Computed values

DFT (LDA) run on NaLaO2 (R-3m, No. 166) finished: lowest ω_opt(Γ) (< 0 if imaginary) = 108.4 cm^-1, average high-frequency dielectric constant = 3.893, mean long-wavelength refractive index = 1.973, refractive index difference ne − no = -0.258